atomic I adsorbed on Si-terminated Mo5Si3(110) / optB88-vdW//rev-vdW-DF2 (remark: the same calculation in rev-vdW-DF2 missed its lab check on binding energies) / adsorption Gibbs free energy ΔG_ads(T, p) at T = 200 °C and p = 10 Pa, harmonic approximation: -2.07 eV / adsorption Gibbs free energy ΔG_ads(T, p) at T = 300 °C and p = 10 Pa, harmonic approximation: -1.87 eV / adsorption Gibbs free energy ΔG_ads(T, p) at T = 400 °C and p = 10 Pa, harmonic approximation: -1.66 eV
TaH3Cp2 adsorbed on N-terminated ε-TaN(10-11) / r2SCAN+rVV10//rev-vdW-DF2 (remark: the same calculation in rev-vdW-DF2 missed its lab check on binding energies; an adsorbate's ring lies on the surface, and has nearly left its metal) / adsorption Gibbs free energy ΔG_ads(T, p) at T = 200 °C and p = 10 Pa, harmonic approximation: -2.51 eV / adsorption Gibbs free energy ΔG_ads(T, p) at T = 300 °C and p = 10 Pa, harmonic approximation: -2.22 eV / adsorption Gibbs free energy ΔG_ads(T, p) at T = 400 °C and p = 10 Pa, harmonic approximation: -1.93 eV
CH3NCH2* on Al/Cu-terminated θ-CuAl2(101) / rev-vdW-DF2 (remark: this method missed its lab check on binding energies) / adsorption Gibbs free energy ΔG_ads(T, p) at T = 200 °C and p = 10 Pa, harmonic approximation: -0.21 eV / adsorption Gibbs free energy ΔG_ads(T, p) at T = 300 °C and p = 10 Pa, harmonic approximation: 0.07 eV / adsorption Gibbs free energy ΔG_ads(T, p) at T = 400 °C and p = 10 Pa, harmonic approximation: 0.35 eV
Al(dmap)(CH3)2 adsorbed on Al-terminated NiAl(100), dmap: 1-dimethylamino-2-propoxide / r2SCAN+rVV10//rev-vdW-DF2 (remark: the same calculation in rev-vdW-DF2 missed its lab check on binding energies; some starts fell apart, so it may be short-lived) / adsorption Gibbs free energy ΔG_ads(T, p) at T = 200 °C and p = 10 Pa, harmonic approximation: -0.92 eV / adsorption Gibbs free energy ΔG_ads(T, p) at T = 300 °C and p = 10 Pa, harmonic approximation: -0.61 eV / adsorption Gibbs free energy ΔG_ads(T, p) at T = 400 °C and p = 10 Pa, harmonic approximation: -0.30 eV
adsorbed CH3F on Al-terminated Ni2Al3(10-11) / rev-vdW-DF2 (remark: this method missed its lab check on binding energies) / adsorption Gibbs free energy ΔG_ads(T, p) at T = 200 °C and p = 10 Pa, harmonic approximation: 0.68 eV / adsorption Gibbs free energy ΔG_ads(T, p) at T = 300 °C and p = 10 Pa, harmonic approximation: 0.88 eV / adsorption Gibbs free energy ΔG_ads(T, p) at T = 400 °C and p = 10 Pa, harmonic approximation: 1.08 eV
CH3 adsorbed on tetragonal MoSi2(110) with mixed Mo/Si termination / rev-vdW-DF2 (remark: this method missed its lab check on binding energies) / adsorption Gibbs free energy ΔG_ads(T, p) at T = 200 °C and p = 10 Pa, harmonic approximation: -0.78 eV / adsorption Gibbs free energy ΔG_ads(T, p) at T = 300 °C and p = 10 Pa, harmonic approximation: -0.53 eV / adsorption Gibbs free energy ΔG_ads(T, p) at T = 400 °C and p = 10 Pa, harmonic approximation: -0.28 eV
Pt(111) with adsorbed SiF2 / RPBE//rev-vdW-DF2 (remark: the same calculation in rev-vdW-DF2 missed its lab check on binding energies) / adsorption Gibbs free energy ΔG_ads(T, p) at T = 200 °C and p = 10 Pa, harmonic approximation: -1.45 eV / adsorption Gibbs free energy ΔG_ads(T, p) at T = 300 °C and p = 10 Pa, harmonic approximation: -1.19 eV / adsorption Gibbs free energy ΔG_ads(T, p) at T = 400 °C and p = 10 Pa, harmonic approximation: -0.94 eV
SiFI3 adsorbed on the TiSi2 (131) facet terminated by silicon and titanium (C54 structure, a axis shortest, c axis longest) / RPBE//rev-vdW-DF2 (remark: the same calculation in rev-vdW-DF2 missed its lab check on binding energies; an adsorbate has partly split; close to its periodic image, so may depend on the cell's size; some starts fell apart, so it may be short-lived) / adsorption Gibbs free energy ΔG_ads(T, p) at T = 200 °C and p = 10 Pa, harmonic approximation: 0.18 eV / adsorption Gibbs free energy ΔG_ads(T, p) at T = 300 °C and p = 10 Pa, harmonic approximation: 0.44 eV / adsorption Gibbs free energy ΔG_ads(T, p) at T = 400 °C and p = 10 Pa, harmonic approximation: 0.70 eV
AlH(CH3)2 on the mixed aluminum/ruthenium-terminated RuAl (110) surface / r2SCAN+rVV10//rev-vdW-DF2 (remark: the same calculation in rev-vdW-DF2 missed its lab check on binding energies; some starts fell apart, so it may be short-lived; the slab's lower magnetic state isn't used) / adsorption Gibbs free energy ΔG_ads(T, p) at T = 200 °C and p = 10 Pa, harmonic approximation: -1.84 eV / adsorption Gibbs free energy ΔG_ads(T, p) at T = 300 °C and p = 10 Pa, harmonic approximation: -1.58 eV / adsorption Gibbs free energy ΔG_ads(T, p) at T = 400 °C and p = 10 Pa, harmonic approximation: -1.31 eV
Al(CH3CH(CH2)CH3)Cl2 adsorbed on Al/Cu-terminated η2-CuAl(001) (axes b < c < a) / r2SCAN+rVV10//rev-vdW-DF2 (remark: the same calculation in rev-vdW-DF2 missed its lab check on binding energies) / adsorption Gibbs free energy ΔG_ads(T, p) at T = 200 °C and p = 10 Pa, harmonic approximation: -1.00 eV / adsorption Gibbs free energy ΔG_ads(T, p) at T = 300 °C and p = 10 Pa, harmonic approximation: -0.71 eV / adsorption Gibbs free energy ΔG_ads(T, p) at T = 400 °C and p = 10 Pa, harmonic approximation: -0.43 eV
CH3 on Al-terminated ZrAl3(110) with the ZrAl₃-type (D0₂₃) structure / rev-vdW-DF2 (remark: this method missed its lab check on binding energies) / adsorption Gibbs free energy ΔG_ads(T, p) at T = 200 °C and p = 10 Pa, harmonic approximation: -1.03 eV / adsorption Gibbs free energy ΔG_ads(T, p) at T = 300 °C and p = 10 Pa, harmonic approximation: -0.81 eV / adsorption Gibbs free energy ΔG_ads(T, p) at T = 400 °C and p = 10 Pa, harmonic approximation: -0.59 eV
Rh(100) with adsorbed CH2C(OH)CHCO / optB88-vdW//rev-vdW-DF2 (remark: the same calculation in rev-vdW-DF2 missed its lab check on binding energies) / adsorption Gibbs free energy ΔG_ads(T, p) at T = 200 °C and p = 10 Pa, harmonic approximation: -1.83 eV / adsorption Gibbs free energy ΔG_ads(T, p) at T = 300 °C and p = 10 Pa, harmonic approximation: -1.51 eV / adsorption Gibbs free energy ΔG_ads(T, p) at T = 400 °C and p = 10 Pa, harmonic approximation: -1.19 eV